{"formula": "OH/H-terminated Si(100)-(2×1) (one of each per dimer, all OH on the same side of the dimer row)", "case": "band of the bend of OH bonded to Si (one mode per cell) at the reacting site after the step O-H* + HfCl4 → O-HfCl3* + HCl, supercell cross-section 1.2 nm²", "xc": "r²SCAN+rVV10", "remark": "not checked against measurements; this method's intensities are noisy on Si and Ge, and weak ones by twofold or more; the product may have lower forms", "infrared intensity (per cell, field normal to the surface) [km/mol]": 17}
{"formula": "hydroxylated α-cristobalite SiO₂(101) (single silanols, 4.9 OH/nm²)", "case": "band of the bend of OH bonded to Si (the highest in wavenumber of 3 such; one mode per cell) at the reacting site before the step Hf-O-H* + HfCl4 → Hf-O-HfCl3* + HCl (earlier: HfCl4 binds at O-H and loses Cl as HCl, then H2O replaces the grafted group's Cl with OH, releasing HCl (three times)), supercell cross-section 1.6 nm²", "xc": "GGA-PBEsol", "remark": "not checked against measurements", "infrared intensity (per cell, field normal to the surface) [km/mol]": 27}